DFT results

Q: What does optB88-vdW give for a neutral La vacancy in La2CuZnSi2 (P-6m2) (24-atom cell, from the pure elements) (remark: doubtful: it includes the strain energy of another functional's geometry)?
A: The formation energy E_f is 4.06 eV.